Calculated properties

At the GGA-PBE level, MgZnO2 (Cm) shows a cell volume per atom of 12.3 Å3/atom.
According to PET-OMat-S (machine-learned potential), HfTi2CN2 (P-3m1) has a lowest ω_opt(Γ) (< 0 if imaginary) of 123.3 1/cm.
According to BLYP, InB3P4 (P-43m) has a cell volume per atom of 16.1 Å3/atom.
At the PET-MAD-S 1.6 (machine-learned potential) level, Al3P2N (Imm2) shows a cell volume per atom of 16.5 Å3/atom.